InSb in P3m1, Er substituting for In, 1 in 18
functional: MS1
cell spin magnetic moment: 2.958 μ_B
largest on-site spin moment: 2.758 μ_B

BeH2O2 in P212121, P substituting for O (site 2 of 2), 1 in 16
functional: DFT (PBEsol)
cell spin magnetic moment: 1 μ_B

H2 I2 O3 Pb3 in P-1, neutral I vacancy (V_I) (1-fold site), 40-atom cell
functional: DFT (LDA)
cell spin magnetic moment: 1 μ_B
largest on-site spin moment: 0.680 μ_B

Ca1 P1 S3, Se at the P position (Se_P) in a sheet, 1 in 6
functional: DFT (PBEsol)
cell spin magnetic moment: 1 μ_B

W2STe3 in P-3m1, Ta substituting for W (next to 6 Te), 1 in 12
functional: r²SCAN+rVV10
remark: doubtful: the run may have ended in a false, metastable or unconverged electronic or spin state
cell spin magnetic moment: 0.165 μ_B
largest on-site spin moment: 0.035 μ_B

RaCdSbF in P4/nmm, neutral Cd-on-Sb antisite, 32-atom cell
functional: BEEF-vdW
remark: doubtful: the moment doesn't fit the electron count, so bands are partly filled on this k-mesh
cell spin magnetic moment: 0.788 μ_B
largest on-site spin moment: 0.081 μ_B

Cu1 Np1 O1 P1 in P4/nmm, Lu at the Np position (Lu_Np), 1 in 8
functional: hybrid DFT (HSE06)
cell spin magnetic moment: 21.09 μ_B
largest on-site spin moment: 2.677 μ_B

Cl2 Cs2 F4 Hf1 in C2/m, neutral Cl vacancy (V_Cl), 36-atom cell
functional: TM
cell spin magnetic moment: 1 μ_B

YAgS2 in P-421m, neutral Y vacancy, 32-atom cell
functional: DFT (r2SCAN)
remark: doubtful: the moment doesn't fit the electron count, so bands are partly filled on this k-mesh
cell spin magnetic moment: 2.219 μ_B
largest on-site spin moment: 0.165 μ_B

TiSn3S2Se6 in P3m1, neutral Ti-on-Sn antisite (site 2 of 3), 36-atom cell
functional: DFT (LDA)
cell spin magnetic moment: 0.000 μ_B
largest on-site spin moment: 0.000 μ_B

Hf1 Mg1 Mn1 Se4 in Imma, In at the Mn position (In_Mn), 1 in 4
functional: DFT (r2SCAN)
remark: doubtful: the moment doesn't fit the electron count, so bands are partly filled on this k-mesh
cell spin magnetic moment: 4.907 μ_B
largest on-site spin moment: 4.506 μ_B

Ag1 Ca2 Se4 Y1 in P2/m, Br at the Se position (Br_Se) (next to 2 Ag, 3 Ca and 1 Y), 1 in 16
functional: DD-PBE0
remark: doubtful
cell spin magnetic moment: 0.000 μ_B
largest on-site spin moment: 0.000 μ_B